Formula & Symmetry & Case & Theory & Remark & Result \\
\hline
FeSi2 & Cmce & Ag substituting for Fe (site 2 of 2), 1 in 8 & DD-RSH-CAM & doubtful: the moment doesn't fit the electron count, so bands are partly filled on this k-mesh & theoretical gap between filled and empty levels 0.000 eV; net spin moment of the cell 2.5 μB; largest spin moment on one atom 2.725 μB \\
Ba2In2O5 & P4/mmm & Hg substituting for In, 1 in 8 & HSE06 hybrid DFT & - & theoretical gap between filled and empty levels 0.709 eV; net spin moment of the cell 1 μB; largest spin moment on one atom 0.228 μB \\
trigonal ordered Sn$_{0.0625}$Si$_{0.4375}$Ge$_{0.5}$ & P3m1, trigonal & Bi incorporated on the Si sublattice (site 1 of 3), 14.3% Bi doping & GFN1-xTB (tight binding) & - & theoretical gap between filled and empty levels 0.000 eV \\
orthorhombic ordered Ge$_{0.9375}$Si$_{0.0625}$ & Fmm2, orthorhombic & Ga incorporated on the Ge sublattice (site 4 of 5), 1 out of 30 & SOGGA & - & theoretical gap between filled and empty levels 0.000 eV \\
Ti$_4$AlN$_3$ MAX phase & - & C incorporated on the N sublattice (site 1 of 2), 4.17% C doping & DFT (PBEsol) & - & theoretical gap between filled and empty levels 0.000 eV \\
trigonal ordered Cd$_{0.5}$Hg$_{0.5}$Te & P3m1, trigonal & Ag incorporated on the Hg sublattice, 1 out of 9 & DFT-LDA & - & theoretical gap between filled and empty levels 0.000 eV \\
Cs2ThH2S4 & P-1 & Br substituting for S (next to 2 Th), 1 in 16 & HISS & - & theoretical gap between filled and empty levels 0.000 eV \\
In7AsSb6 & I-4m2 & Hg substituting for In (site 2 of 4), 1 in 14 & HSE06 hybrid DFT & - & theoretical gap between filled and empty levels 0.000 eV \\
Sn6SiGe7 & R3m & - & HSE06 hybrid DFT & - & theoretical gap between filled and empty levels 0.000 eV \\
rhombohedral Mn$_3$Sn$_2$S$_2$ & R-3m, rhombohedral & neutral Sn-site vacancy (6-fold site), cell size N$_{atoms}$ = 28 & rev-vdW-DF2+U & doubtful: the moment doesn't fit the electron count, so bands are partly filled on this k-mesh & theoretical gap between filled and empty levels 0.000 eV \\
Ba2RuN2 & I4/mmm & neutral Ru interstitial, 25-atom cell & DFT (PBEsol) & doubtful: the moment doesn't fit the electron count, so bands are partly filled on this k-mesh & theoretical gap between filled and empty levels 0.000 eV \\
Al6Ge5 & R-3c & Bi substituting for Al, 4.17% Bi & mBJ & - & theoretical gap between filled and empty levels 0.065 eV \\
ZrTi2Sn2S10 & P3m1 & Br substituting for S (site 6 of 10), 1 in 30 & HSE06+D3(BJ) & - & theoretical gap between filled and empty levels 0.000 eV \\
monoclinic In$_2$GaAlP$_4$ & Pc, monoclinic & neutral P-site vacancy (next to 1 Al, 2 Ga and 1 In), cell size N$_{atoms}$ = 32 & mTASK & - & theoretical gap between filled and empty levels 0.637 eV \\
monoclinic ordered Sn$_{0.1875}$Ge$_{0.4375}$Si$_{0.375}$ & Cm, monoclinic & neutral antisite Si on the Ge sublattice (site 1 of 7), cell size N$_{atoms}$ = 48 & HSE06 hybrid DFT & - & theoretical gap between filled and empty levels 0.080 eV \\
trigonal In$_8$P$_4$As$_3$Sb & P3m1, trigonal & neutral antisite In on the P sublattice (site 4 of 4), cell size N$_{atoms}$ = 48 & r2SCAN meta-GGA & - & theoretical gap between filled and empty levels 0.000 eV \\
monoclinic Mg$_3$Sc$_2$SiO$_8$ & Cm, monoclinic & neutral Mg-site vacancy (site 2 of 3), cell size N$_{atoms}$ = 28 & DD-r2SCANH & - & theoretical gap between filled and empty levels 3.231 eV; net spin moment of the cell 2 μB; largest spin moment on one atom 0.836 μB \\
zircon-type LaVO$_4$ & - & Fe incorporated on the vanadium sublattice, 1 out of 6 & DFT (PBEsol) & - & theoretical gap between filled and empty levels 0.543 eV \\
monoclinic In$_2$Ga$_8$P$_5$Sb$_5$ & Cm, monoclinic & - & optB88-vdW & - & theoretical gap between filled and empty levels 0.025 eV \\
orthorhombic SeO$_2$ & Pmc2$_1$, orthorhombic & Al incorporated on the Se sublattice (site 2 of 2), 1 out of 8 & HSE06+D3(BJ) & - & theoretical gap between filled and empty levels 3.322 eV; net spin moment of the cell 1 μB; largest spin moment on one atom 0.703 μB \\
trigonal YSiTe$_3$ & P-31m, trigonal & Sb incorporated on the Te sublattice, 1 out of 18 & HSE06+D3(BJ) & - & theoretical gap between filled and empty levels 0.643 eV; net spin moment of the cell 1 μB; largest spin moment on one atom 0.283 μB \\
hexagonal Na$_2$AuSn$_3$ & P6$_3$/mmc, hexagonal & W incorporated on the Na sublattice (6-fold site), 1 out of 8 & DFT (PBEsol) & doubtful: the moment doesn't fit the electron count, so bands are partly filled on this k-mesh & theoretical gap between filled and empty levels 0.000 eV \\
trigonal ordered Si$_{0.5}$Ge$_{0.5}$ & P3m1, trigonal & S incorporated on the Ge sublattice (site 1 of 3), 1 out of 12 & DFT-LDA & - & theoretical gap between filled and empty levels 0.000 eV \\
cubic In$_3$BN$_4$ & P-43m, cubic & Be incorporated on the B sublattice, 1 out of 8 & r2SCAN meta-GGA & - & theoretical gap between filled and empty levels 0.000 eV \\
trigonal TiSn$_2$S$_2$Se$_4$ & P-3m1, trigonal & I incorporated on the Se sublattice (next to 3 Ti), 1 out of 16 & r2SCAN+rVV10 & - & theoretical gap between filled and empty levels 0.000 eV \\
Cu3Au-type Pd$_3$Sn & - & Lu incorporated on the Sn sublattice, 25% Lu doping & rev-vdW-DF2 & - & theoretical gap between filled and empty levels 0.000 eV \\
HfTi3Si2C6 & P3m1 & Ta substituting for Hf, 1 in 4 & HSE06 hybrid DFT & - & theoretical gap between filled and empty levels 0.000 eV; net spin moment of the cell 1 μB; largest spin moment on one atom 0.064 μB \\
tetragonal CaWO$_4$ & - & Mn incorporated on the W sublattice, 12.5% Mn doping & r2SCAN meta-GGA & - & theoretical gap between filled and empty levels 0.463 eV \\
monoclinic BaV$_3$O$_8$ & P2$_1$/m, monoclinic & Ga incorporated on the vanadium sublattice (site 3 of 3), 1 out of 12 & HSE06 hybrid DFT & - & theoretical gap between filled and empty levels 1.644 eV; net spin moment of the cell 2 μB; largest spin moment on one atom 0.759 μB \\
SrV2O5 & P21/m & - & HSE06 hybrid DFT & - & theoretical gap between filled and empty levels 3.308 eV; largest spin moment on one atom 0.783 μB \\
InAs & - & C incorporated on the As sublattice, 1 out of 16 & DFT (PBEsol) & - & theoretical gap between filled and empty levels 0.000 eV \\
monoclinic Ga$_4$B$_3$As$_7$ & Cm, monoclinic & neutral Ga-site vacancy (site 1 of 4), cell size N$_{atoms}$ = 42 & r2SCAN meta-GGA & - & theoretical gap between filled and empty levels 0.000 eV \\